DFT results

ordered In0.2Ga0.8P0.4Sb0.6 (space group R3m), pressurized to 4 GPa; r2SCAN+SOC; electronic DOS in a window of about ±0.2 eV centered on the Fermi energy: 0.015 states/eV per atom
Ir1 Ti1 Zr1 (space group Imma); vdW-DF2; electronic DOS in a window of about ±0.2 eV centered on the Fermi energy: 0.818 states/eV per atom
Ti2ZrNi (space group P4/mmm); OFR2; electronic DOS in a window of about ±0.2 eV centered on the Fermi energy: 0.954 states/eV per atom; average band velocity magnitude at EF: 2.713 10⁵ m/s
Au2 K1 (space group Imma); r2SCAN; electronic DOS in a window of about ±0.2 eV centered on the Fermi energy: 0.201 states/eV per atom
Ta3In (space group P4/mmm), +2.4% uniaxial strain along [001]; HSE06; electronic DOS in a window of about ±0.2 eV centered on the Fermi energy: 0.389 states/eV per atom; average band velocity magnitude at EF: 5.030 10⁵ m/s
ScPtCo2 (space group P4/mmm), at 10 GPa; mBEEF; electronic DOS in a window of about ±0.2 eV centered on the Fermi energy: 0.393 states/eV per atom; average band velocity magnitude at EF: 3.890 10⁵ m/s; spin polarisation in the vicinity of the Fermi level: -74.60 %; largest single-site spin moment (m_max): 1.579 μ_B
Ag1 V1 (space group P4/nmm); revTPSS; electronic DOS in a window of about ±0.2 eV centered on the Fermi energy: 0.935 states/eV per atom
ordered Hf0.5Ti0.5SeTe (space group Pm), (100) plane strained biaxially by +1%; r2SCAN+D3(BJ); electronic DOS in a window of about ±0.2 eV centered on the Fermi energy: 0.279 states/eV per atom; total energy per atom referenced to zero strain: 1.790 meV/atom; ⟨σ∥⟩ (tension positive): 1.126 GPa